Simulation summary

gaseous YCp, name: (cyclopentadienyl)yttrium by r²SCAN-D4//ωB97X-D3(BJ) (remark: not checked against measurements; a ground state's spin is unsure) -> IP_vert 5.14 eV, adiabatic IE 5.08 eV, EA_vert 0.84 eV, adiabatic electron affinity (EA_a) 0.92 eV
gaseous Ga(NCO)2, name: bis(isocyanato)gallium by PBE0-D3(BJ)//ωB97X-D3(BJ) (remark: not checked against measurements) -> IP_vert 9.06 eV, adiabatic IE 8.05 eV, EA_vert 2.40 eV, adiabatic electron affinity (EA_a) 3.08 eV, negative-ion vertical detachment energy 3.73 eV
gaseous CF3NO, name: trifluoronitrosomethane by CCSD(T)//ωB97X-D3(BJ) -> IP_vert 10.97 eV, adiabatic IE 10.09 eV, adiabatic electron affinity (EA_a) 1.65 eV
gaseous ZnBrI, name: bromoiodozinc by PBE0-D3(BJ)//ωB97X-D3(BJ) -> IP_vert 9.79 eV
gaseous LaCl2, name: lanthanum dichloride by CCSD(T)//ωB97X-D3(BJ) -> IP_vert 6.03 eV
gaseous PtCl, name: platinum monochloride by ωB97M-V//ωB97X-D3(BJ) (remark: not checked against measurements) -> IP_vert 9.67 eV
gaseous Sn(SiH3)3, name: tris(silyl)tin by ωB97M-V//ωB97X-D3(BJ) (remark: not checked against measurements) -> IP_vert 7.41 eV, adiabatic IE 6.76 eV, EA_vert 1.74 eV, adiabatic electron affinity (EA_a) 2.59 eV, negative-ion vertical detachment energy 3.33 eV
gaseous CoCl2Br, name: bromodichlorocobalt by r²SCAN-D4//ωB97X-D3(BJ) (remark: not checked against measurements) -> IP_vert 10.65 eV, adiabatic electron affinity (EA_a) 3.75 eV
gaseous BMe2(OH), name: hydroxydimethylborane by r²SCAN-D4//ωB97X-D3(BJ) (remark: not checked against measurements) -> IP_vert 10.42 eV, adiabatic IE 9.58 eV
gaseous CF3OCF3, name: bis(trifluoromethyl) ether by PBE0-D3(BJ)//ωB97X-D3(BJ) -> IP_vert 13.86 eV, adiabatic IE 12.78 eV
gaseous PbCl4, name: lead tetrachloride by B2GP-PLYP-D3(BJ)//ωB97X-D3(BJ) (remark: not checked against measurements) -> IP_vert 12.00 eV, adiabatic IE 11.02 eV, EA_vert 2.87 eV, adiabatic electron affinity (EA_a) 3.86 eV, negative-ion vertical detachment energy 4.43 eV
gaseous NiOI, name: iodooxonickel by CCSD(T)//ωB97X-D3(BJ) (remark: not checked against measurements; includes a large, rough spin-orbit shift) -> IP_vert 9.60 eV